First-principles data

Formula, Case, Theory, ⟨r(Ce–O_carboxyl)⟩ [Å], Average distance between Ce and the coordinating ring N of the ligand [Å], Mean bond length ⟨Ce–Ow⟩ [Å], Total number of HBs donated to the outer solvating waters, Number of H-bonds accepted from outer-shell waters
[Ce(C7H3NO4)(H2O)6]⁺(aq), "capped square antiprismatic, doublet, ligand bound by 2 carboxyl O and 1 ring N; ligand, in any protonation state: dipicolinate", B3LYP-D4/C-PCM with 12 explicit outer waters, 2.503, 2.670, 2.634, 11, 7